DFT results

non-crystalline Ga-Zn oxide of metal composition Ga:Zn = 5:1, O atom (bonded to 3 Ga; 3.68 Å from the defect) at an O vacancy (charge +2; the missing O was bonded to 3 Ga; nearest metals Ga at 2.1 Å, Ga at 2.6 Å, Ga at 2.7 Å, Ga at 2.9 Å and Ga at 3.8 Å)
functional: HSE06 on r2SCAN geometries
remark: such values missed their lab check; a learned potential made the glass; includes a lasting rearrangement of the glass
¹⁷O C_Q: 5.93 MHz

In-Ga-Zn oxide (amorphous, 4:1:1 metal atomic ratio), O atom (bonded to 4 In; 3.17 Å from the defect) at an O vacancy with one H 4.0 Å away (charge -1; as H on metal; the missing O was bonded to 4 In; the metals nearest to the vacant site are In at 1.7 Å, In at 1.9 Å, In at 2.0 Å, Zn at 3.7 Å and Ga at 3.8 Å)
functional: DFT (r2SCAN)
remark: such values missed their lab check; a learned potential made the glass; metals trap two of the electrons, and in HSE06 such forms are almost never as stable as charge +1
¹⁷O C_Q: -2.24 MHz
quadrupole asymmetry parameter η: 0.70

glassy In<sub>2</sub>O<sub>3</sub>, O atom (bonded to 4 In; 3.26 Å from the defect) at interstitial H (charge -1; as a hydroxyl; nearest metals In at 2.5 Å, In at 2.7 Å, In at 2.9 Å, In at 2.9 Å and In at 3.1 Å)
functional: DFT (r2SCAN)
remark: such values missed their lab check; a learned potential made the glass; the structure isn't a minimum in HSE06; it may ionize in a larger cell; metals trap two of the electrons, and in HSE06 such forms are almost never as stable as charge +1
¹⁷O C_Q: -3.20 MHz
quadrupole asymmetry parameter η: 0.76

non-crystalline In-Ga oxide of metal composition In:Ga = 1:5, O atom (neighbours Ga at 1.83 Å (which has 3 O), Ga at 1.87 Å (4 O), In at 2.22 Å (5 O); 2.12 Å from the defect) at an O vacancy holding one H (charge +1; as H on metal; the missing O was bonded to 1 In and 2 Ga; nearest metals Ga at 1.6 Å, Ga at 2.0 Å, In at 2.5 Å, Ga at 3.3 Å and Ga at 3.6 Å)
functional: HSE06 on r2SCAN geometries
remark: such values missed their lab check; a learned potential made the glass
¹⁷O C_Q: 6.69 MHz
quadrupole asymmetry parameter η: 0.37

non-crystalline In-Ga oxide of metal composition In:Ga = 1:1, O atom (bonded to 1 In and 2 Ga; 3.59 Å from the defect) at an O vacancy (charge +2; the missing O was bonded to 1 In and 2 Ga; nearest metals Ga at 2.2 Å, Ga at 2.3 Å, In at 2.5 Å, Ga at 2.8 Å and Ga at 3.6 Å)
functional: LAK on r2SCAN geometries
remark: such values missed their lab check; a learned potential made the glass
¹⁷O C_Q: 4.82 MHz

non-crystalline In-Zn oxide of metal composition In:Zn = 2:1, O atom (bonded to 3 In at 2.13 to 2.18 Å), defect-free, quenched sample 3
functional: LAK on r2SCAN geometries
remark: such values missed their lab check; a learned potential made the glass
¹⁷O C_Q: 3.17 MHz

non-crystalline Ga-Zn oxide of metal composition Ga:Zn = 1:5, O atom (bonded to 4 Zn; to 5 Zn without the defect; 2.20 Å from the defect) at an O vacancy holding two H (charge +2; as one H on metal and a hydroxyl; the missing O was bonded to 1 Ga and 3 Zn; nearest metals Ga at 1.7 Å, Zn at 2.1 Å, Zn at 2.1 Å, Zn at 2.3 Å and Zn at 3.4 Å)
functional: LAK on r2SCAN geometries
remark: such values missed their lab check; a learned potential made the glass
¹⁷O C_Q: -2.58 MHz

glassy Ga<sub>2</sub>O<sub>3</sub>, O atom (bonded to 3 Ga; 2.45 Å from the defect) at an O vacancy holding one H (charge +1; as H on metal; the missing O was bonded to 3 Ga; nearest metals Ga at 2.0 Å, Ga at 2.0 Å, Ga at 2.2 Å, Ga at 3.1 Å and Ga at 3.3 Å)
functional: LAK on r2SCAN geometries
remark: such values missed their lab check; a learned potential made the glass
¹⁷O C_Q: 5.64 MHz